Simulation summary

Calculations on the Ge self-interstitial in TiGeO4 in Cmmm, No. 65 with DD-RSH-CAM yield a trap depth Ec − Et (4+/3+) of 0.58 eV. Calculations on Mn2Au in I4/mmm with r2SCAN meta-GGA yield a magnitude of CQ(Au) of 293 MHz and a highest nuclear quadrupole resonance frequency of gold of 146 MHz. With r2SCAN with spin–orbit coupling, we obtain for holes in magnesium sulphide in R3m, No. 160 a (PF/τ)_max (300 K, abs(S) ≥ 100 μV/K) of 8.9 ×10¹⁰ W/(m K² s). Calculations on MgVO3 in P-1, No. 2 with r2SCAN+U shifted to the HSE06 gap yield a principal refractive index at 589 nm (axis inclined 52° to c) of 2.05, a refractive index at 589 nm for light polarized at 25° to b of 2.15 and a refractive index n at 23° from [100] (λ = 589 nm) of 2.38. Calculations on CoIrTe6 in R-3 with r2SCAN meta-GGA yield a magnitude of CQ(Ir) of 36.2 MHz and a highest nuclear quadrupole resonance frequency of iridium of 18.1 MHz. With r2SCAN meta-GGA, we obtain for FeCr2SeS3 in Cm, No. 8 an average Bader charge of Fe of 1.11 e, an average Bader charge of Cr of 1.36 e, an average Bader charge of Se of -0.89 e and an average Bader charge of S of -0.98 e. Calculations on LaAuGa3 in I4mm, No. 107 with r2SCAN meta-GGA yield a gold electric field gradient (Vzz) of -3.56 ×10²¹ V/m² and a ηQ(Au) of 0.00. With r2SCAN meta-GGA, we obtain for CuAu2Sn4 in C2/m, No. 12 a gold electric field gradient (Vzz) of -4.02 ×10²¹ V/m² and a ηQ(Au) of 0.01. Calculations on BaFe2Si2 in I4/mmm with r2SCAN with spin–orbit coupling yield a m_orb(Fe) for M ∥ c of 0.048 μB and an orbital moment per Fe atom (M ∥ a) of 0.064 μB. With r2SCAN with spin–orbit coupling, we obtain for In4Se3S in P6_3mc, No. 186 (remark: The undoped crystal's own electrons and holes change the coefficient by 10 μV/K or more up to 10¹⁸ per cm³ at 900 K, and the second set's often at heavier doping and lower temperature too. Those values hang on the gap, and on giving electrons and holes the same relaxation time. r2SCAN usually makes a gap too narrow. HSE06 gives these bands a gap of 1.25 eV) an undoped Seebeck coefficient at 900 K of -228 μV K⁻¹. With r2SCAN meta-GGA, we obtain for Pd8Ag in I4/mmm, No. 139 a magnetic ordering temperature in the mean-field approximation of 171 K and a θCW of 171 K. With r2SCAN with spin–orbit coupling, we obtain for MnInF5 in Immm, No. 71 a MAE density of 0.021 MJ/m³ and a magnetocrystalline anisotropy (MCA) of 0.014 meV per magnetic atom. With a learned potential, we obtain for glassy silicon-antimony-selenium (5 at.% Si, 21 at.% Sb and 74 at.% Se) (remark: the network and its density may be an artifact of the potential) a mean coordination number ⟨r⟩ of 2.367. With r2SCAN meta-GGA, we obtain for the 193Ir Mössbauer spectrum of U2Ir2Sn in P4/mbm, No. 127 a quadrupole splitting ΔEQ of Ir of 4.99 mm/s, an iridium electric field gradient (Vzz) of 30.5 ×10²¹ V/m² and a ηQ(Ir) of 0.61. Calculations on CaAgVO4 in Pnma, No. 62 (300 K) with r2SCAN meta-GGA yield an a-axis lattice thermal conductivity of 2.6 W/m-K, a b-direction phonon thermal conductivity kph of 1.7 W/m-K and a c-axis lattice thermal conductivity of 1.6 W/m-K. With r2SCAN meta-GGA, we obtain for V4MnIr5 in P4/mmm a net magnetization of 0.30 μ_B/atom. Calculations on SrYAuSi3 in Fmmm with r2SCAN meta-GGA yield a gold electric field gradient (Vzz) of 17.0 ×10²¹ V/m², a ηQ(Au) of 0.04, a magnitude of CQ(Au) of 224 MHz and a highest nuclear quadrupole resonance frequency of gold of 112 MHz. With r2SCAN+U, we obtain for BaFeSi4O10 in P21212 (at 300 K) a phonon frequency below which 50% of the heat is carried for a grain size of 100 nm of 124 cm-1 and a phonon frequency below which 90% of the heat is carried for a grain size of 100 nm of 536 cm-1. With r2SCAN meta-GGA, we obtain for BaSr3Mg2 in P4/mmm, No. 123 a plasma frequency of 2.92 eV, a √⟨v_F²⟩ of 5.12 ×10⁵ m/s, a ρλ of 32.1 ×10⁻¹⁶ Ω m², a plasma frequency along the direction where it is lowest of 0.78 eV, a maximum plasma frequency of 3.53 eV and a resistivity × MFP along the best axis of 22.3 ×10⁻¹⁶ Ω m². Calculations on Ba8RhAu2 in C2/m, No. 12 with r2SCAN+rVV10 yield a net magnetization of 0.00 μ_B/atom. With r2SCAN meta-GGA, we obtain for LaMn2Ir3 in P6/mmm, No. 191 an iridium electric field gradient (Vzz) of -19.3 ×10²¹ V/m², a ηQ(Ir) of 0.34, a magnitude of CQ(Ir) of 380 MHz and a highest nuclear quadrupole resonance frequency of iridium of 194 MHz. Calculations on F-43m InP(100) on I-42d MgGeAs2(001) with HSE06 hybrid DFT (remark: not checked against measurements) yield a valence band offset of InP with respect to MgGeAs2 of -0.20 eV and a conduction band offset of InP with respect to MgGeAs2 of -0.33 eV. With r2SCAN meta-GGA, we obtain for Ti2MnIr2AuGa2 in Pmm2, No. 25 a magnitude of CQ(Au) of 193 MHz and a highest nuclear quadrupole resonance frequency of gold of 97.3 MHz. Calculations on N on O's site in rhombohedral LaAlO3 in R-3c with r2SCAN with HSE06 band edges (remark: further charges may be stable) yield a trap level Et − Ev (3+/2+) of 1.09 eV, a trap depth Ec − Et (3+/2+) of 4.22 eV, a trap level Et − Ev (2+/+) of 1.09 eV and a trap depth Ec − Et (2+/+) of 4.22 eV.